Within AM05, LiHfIrSn intermetallic (space group #216) is found to have a static dielectric constant of 25.8.
Within r2SCAN, the beryllium mercury sulfide BeHgS2 (space group #115) (uniaxially strained by -1.5% along [001]) is found to have an elastic strain energy of 0.947 meV/atom and an axial stress under uniaxial loading (tensile positive) of -0.999 GPa.
Within vdW-DF-cx, the yttrium scandium aluminum nitride YScAlN3 (space group #156) (uniaxially strained by +2% along [0001]) is found to have an average electron effective mass of 0.27 m₀.
Within rVV10, CaPb2Br2Cl4 (space group #8) (remark: doubtful) is found to have a hole effective mass (harmonic mean over directions) of 1.645 m₀.
the indium gallium aluminum phosphide InGa5AlP7 (space group #160) was studied in PBEsol (remark: doubtful), where its average electron effective mass equals 0.18 m₀.
Within r2SCAN+D3(BJ), chlorine monofluoride (space group #14) (under 1.5 GPa pressure) is found to have a V/N of 16.8 A^3/atom.
Within r2SCAN, AgTl3P2Se2 (space group P-4m2) (on the lattice of AgIn3P2Se2) is found to have an average distance from each atom to its closest neighbor of 2.575 Å and a mean bond length between the Tl site and its 4 nearest neighbours of 2.600 Å.
the hafnium zirconium tin selenide Hf2ZrSnSe8 (space group #156) (shear strain of +3.6% between the [11-20] and [0001] directions) was studied in r2SCAN+D3(BJ)-ATM, where its elastic strain energy equals 0.918 meV/atom and its τ_shear equals 0.313 GPa.
Within r2SCAN, the palladium platinum silicide PdPtSi (space group #216) is found to have an E_form of -0.71 eV per atom.
Within PBEsol, Ba3Sc3Ge2SbO14 (space group #150) is found to have a hole effective mass (harmonic mean over directions) of 4.134 m₀.
the silver copper indium selenide AgCuIn2Se4 (space group #82) (shear strain of +1.5% between the [001] and [100] directions) was studied in PBEsol, where its lowest zone-centre optic mode frequency (negative when imaginary) equals 39.59 cm^-1.
Within LDA, the cadmium lead zinc selenide CdPb2Zn2Se5 (space group #160) is found to have a hole effective mass (harmonic mean over directions) of 0.554 m₀.
HfNi2Cu intermetallic (space group #123) was studied in MACE-MPA-0 (machine-learned potential), where its lowest zone-centre optic mode frequency (negative when imaginary) equals 111.4 cm^-1.
Ti3Ru intermetallic (space group #71) was studied in r2SCAN, where its N(E) within ~0.2 eV of E_F equals 1.006 states/eV per atom and its average Fermi velocity equals 2.739 10⁵ m/s.
Within PBEsol, CaMg5Se6 (space group C2/m) is found to have a B_0 of 62 GPa.
TaZnAl2 intermetallic (space group #119) was studied in LDA+SOC, where its V/N equals 15.0 A^3/atom.